{"compound": "Ga4NAs3", "space_group": "Cm, no. 8", "system": "under 5 GPa", "method": "MS0", "density of states within about 0.2 eV of the Fermi level [states/eV per atom]": 0.030}
{"compound": "Ti2Ta2AgCu5", "space_group": "P4mm, no. 99", "method": "DFT (r2SCAN)", "density of states within about 0.2 eV of the Fermi level [states/eV per atom]": 0.593, "spin polarisation near the Fermi level [%]": 5.35, "largest spin moment on one atom [μB]": 0.356}
{"compound": "Ir8Ni", "space_group": "I4/mmm", "method": "mTASK", "density of states within about 0.2 eV of the Fermi level [states/eV per atom]": 1.008}
{"compound": "Ag5Cu3", "space_group": "I4mm, no. 107", "system": "uniaxial [100] strain of -2%", "method": "hybrid DFT (HSE06)", "density of states within about 0.2 eV of the Fermi level [states/eV per atom]": 0.217, "energy relative to the unstrained cell [meV/atom]": 1.632, "uniaxial stress, positive in tension [GPa]": -1.058}
{"compound": "LiMgPtBi", "space_group": "F-43m, no. 216", "system": "cell parameters taken from LiMgPtSb", "method": "WC", "density of states within about 0.2 eV of the Fermi level [states/eV per atom]": 0.177, "mean Fermi velocity [10⁵ m/s]": 6.548}
{"compound": "NiPt6In", "space_group": "P4/mmm, no. 123", "system": "-1% (100) biaxial strain", "method": "DFT (r2SCAN)", "density of states within about 0.2 eV of the Fermi level [states/eV per atom]": 1.184, "energy relative to the unstrained cell [meV/atom]": 2.129, "mean in-plane stress, positive in tension [GPa]": -2.431}
{"compound": "SrIr2B2", "space_group": "Fddd, no. 70", "method": "PBEsol+SOC", "density of states within about 0.2 eV of the Fermi level [states/eV per atom]": 0.185}
{"compound": "CrMo2C2", "space_group": "R-3m, no. 166", "system": "cell parameters taken from VMo2C2", "method": "DFT (r2SCAN)", "density of states within about 0.2 eV of the Fermi level [states/eV per atom]": 0.544, "spin polarisation near the Fermi level [%]": -0.88, "largest spin moment on one atom [μB]": 2.072}
{"compound": "TiPt3", "space_group": "Pmmn, no. 59", "method": "SOGGA", "density of states within about 0.2 eV of the Fermi level [states/eV per atom]": 0.426}
{"compound": "Cu3Pt2Ni", "space_group": "P3m1, no. 156", "method": "hybrid DFT (HSE06)", "density of states within about 0.2 eV of the Fermi level [states/eV per atom]": 0.299, "spin polarisation near the Fermi level [%]": -6.12, "largest spin moment on one atom [μB]": 1.281}
{"compound": "Ga7Bi2", "space_group": "P-31m, no. 162", "method": "hybrid DFT (HSE06)", "density of states within about 0.2 eV of the Fermi level [states/eV per atom]": 0.411}
{"compound": "RaFe2Bi2", "space_group": "I4/mmm, no. 139", "method": "hybrid DFT (HSE06)", "density of states within about 0.2 eV of the Fermi level [states/eV per atom]": 0.297, "spin polarisation near the Fermi level [%]": -13.77, "largest spin moment on one atom [μB]": 3.046}